Formula & System & Method & Remark & net charge on the attacked Sn by Bader partitioning [e] & net Bader charge on the departing O [e] & QTAIM charge of the molecule's F atom [e] & Partial charge (Bader) on the transferred H [e] \\
\hline
amorphous SnO2 & reaction Sn-O + HF → Sn-F + H-O of one molecule with one Sn-O bond, at one 2.25 Å bond picked as typical, with the attacked Sn bonded to 6 O, and the leaving O to 3 Sn at angles of 106° and 118° to the bond, in the product & r²SCAN+rVV10 & a learned potential made the glass; other bonds change too; the molecule splits at another bond first & 2.52 & -1.33 & -0.78 & 0.68 \\